crystal; space group; theory; result
Ba3B6O13H2; No. 7; DFT (r2SCAN); elastic constant C46 14.5 GPa
Mg5Au4Sn; P4/mmm; DFT (r2SCAN); "elastic constant C11 99.1 GPa; elastic constant C12 67.2 GPa; elastic constant C13 66.9 GPa; elastic constant C33 88.3 GPa; elastic constant C44 19.9 GPa; elastic constant C66 45.3 GPa"
TaSc4N5; No. 71; DFT (r2SCAN); "elastic constant C44 183 GPa; elastic constant C55 190 GPa; elastic constant C66 178 GPa"
PdEuGe; No. 14; DFT (r2SCAN); "elastic constant C11 92.3 GPa; elastic constant C12 21.5 GPa; elastic constant C13 46.1 GPa; elastic constant C22 79.7 GPa; elastic constant C23 59.2 GPa; elastic constant C33 102 GPa"
CuNaAsO4; No. 14; DFT (r2SCAN); "elastic constant C44 55.2 GPa; elastic constant C55 38.5 GPa; elastic constant C66 38.1 GPa; elastic constant C15 6.2 GPa; elastic constant C25 4.9 GPa; elastic constant C35 0.0 GPa"
C7H7CoNO6; No. 15; r²SCAN+rVV10; "elastic constant C44 9.4 GPa; elastic constant C55 6.1 GPa; elastic constant C66 19.4 GPa; elastic constant C15 1.5 GPa; elastic constant C25 -0.9 GPa; elastic constant C35 2.4 GPa"
GaScY2N; No. 123; DFT (r2SCAN); "elastic constant C11 213 GPa; elastic constant C12 33.2 GPa; elastic constant C13 52.0 GPa; elastic constant C33 207 GPa; elastic constant C44 76.8 GPa; elastic constant C66 60.3 GPa"
Rh9CrW2; No. 123; DFT (r2SCAN); "elastic constant C11 439 GPa; elastic constant C12 189 GPa; elastic constant C13 191 GPa; elastic constant C33 431 GPa; elastic constant C44 192 GPa; elastic constant C66 206 GPa"
TmAu2; I4/mmm; DFT (r2SCAN); "elastic constant C11 150 GPa; elastic constant C12 99.5 GPa; elastic constant C13 86.2 GPa; elastic constant C33 228 GPa; elastic constant C44 40.9 GPa; elastic constant C66 80.1 GPa"
ScNiRuZn; Pmmm; DFT (r2SCAN); "elastic constant C11 221 GPa; elastic constant C12 112 GPa; elastic constant C13 138 GPa; elastic constant C22 247 GPa; elastic constant C23 103 GPa; elastic constant C33 233 GPa"
IrCrVSi; No. 216; DFT (r2SCAN); "elastic constant C11 439 GPa; elastic constant C12 191 GPa; elastic constant C44 105 GPa"
AgCuCoLa2; No. 11; DFT (r2SCAN); "elastic constant C11 68.7 GPa; elastic constant C12 46.7 GPa; elastic constant C13 37.4 GPa; elastic constant C22 90.5 GPa; elastic constant C23 46.7 GPa; elastic constant C33 69.5 GPa"
PtSiSb; No. 14; DFT (r2SCAN); "elastic constant C11 248 GPa; elastic constant C12 69.7 GPa; elastic constant C13 76.6 GPa; elastic constant C22 312 GPa; elastic constant C23 62.9 GPa; elastic constant C33 245 GPa"
Pd4TiZrHfP4; No. 6; DFT (r2SCAN); "elastic constant C11 206 GPa; elastic constant C12 116 GPa; elastic constant C13 103 GPa; elastic constant C22 227 GPa; elastic constant C23 118 GPa; elastic constant C33 284 GPa"
Ag2Au; Cm; DFT (r2SCAN); "elastic constant C11 167 GPa; elastic constant C12 90.4 GPa; elastic constant C13 96.3 GPa; elastic constant C22 160 GPa; elastic constant C23 102 GPa; elastic constant C33 153 GPa"
Ge2AsTe4; C2/m; r²SCAN+rVV10; "elastic constant C11 65.8 GPa; elastic constant C12 33.6 GPa; elastic constant C13 32.4 GPa; elastic constant C22 75.5 GPa; elastic constant C23 30.6 GPa; elastic constant C33 67.2 GPa"